At the r²SCAN+rVV10 level, the reaction O-H* + Hf(NMe2)4 → O-Hf(NMe2)3* + HNMe2 (Hf(NMe2)4 = tetrakis(dimethylamido)hafnium) at a full inhibitor layer of CF3C2H4SH (bound by CF3C2H4SH + OH* → C3H4SF3* + H2O; 3.3 per nm²) on amorphous HfO$_{2}$ surface with an OH density of 6.7 nm⁻² (1.19 nm² cell) (remark: not checked against measurements; one patch of a glass that a learned potential made) shows an adsorbed-product state energy with respect to the isolated reactants of -0.54 eV.